DFT results

RPBE//r²SCAN+rVV10 gives the reaction O-SiHCl2* + H → O-SiCl2* + H2 (hydrogen abstraction by a radical; following O-H* + SiHCl3 → O-SiHCl2* + HCl; the grafted Si is bonded to one O of the surface) on SiO2(101) (α-cristobalite, 4.9 single silanols/nm²) (1.63 nm² cell) (remark: not checked against measurements) a transition-state energy above the adsorbed reactants of 0.08 eV, a barrier height measured from the separated reactants of 0.10 eV, a ΔE‡_rev (adsorbed products → TS) of 0.76 eV and an effective barrier with desorption included (largest climb from any state to a later one along the reaction path) of 0.10 eV.
HSE06 on r²SCAN geometries gives a Zn atom (neighbours O at 1.90, 1.90 and 1.92 Å; H at 1.71 Å; nearest metal Ga at 3.12 Å; 1.71 Å from the defect) at interstitial H (charge 0; as H on metal; nearest metals Zn at 1.7 Å, Zn at 2.0 Å, Ga at 2.7 Å, Zn at 2.9 Å and In at 3.2 Å) in amorphous InGaZnO4 (remark: a learned potential made the glass; the isotropic part lacks core polarization; this form is never the stable one in HSE06) an isotropic ⁶⁷Zn hyperfine coupling constant of -43.5 MHz, a smallest-magnitude principal value of the ⁶⁷Zn hyperfine tensor of -22.3 MHz, a ⁶⁷Zn hyperfine coupling A_yy (intermediate-magnitude principal value) of -48.8 MHz and a principal value of A(⁶⁷Zn) with the largest magnitude of -59.3 MHz.